Simulation summary

## PdNi3 (#11)
DFT (PBEsol) results
shortest distance between two atoms: 2.431 Å

## YGaAl2N4 (#12), (0 1 0) surface, thickness t = 7.7 Å
DFT (PBEsol) results
work function: 4.17 eV

## δ-WN (#187), (11-20) surface, thickness t = 8.5 Å
DFT (PBEsol) results
mean distance to the nearest neighbour: 2.122 Å
distance between the film's outermost nuclei: 6.988 Å
shortest distance between two atoms: 2.084 Å

## Sn5C4Ge (R3m), (11-20) surface, 7.5 Å film
r2SCAN meta-GGA results
ionization energy: 4.70 eV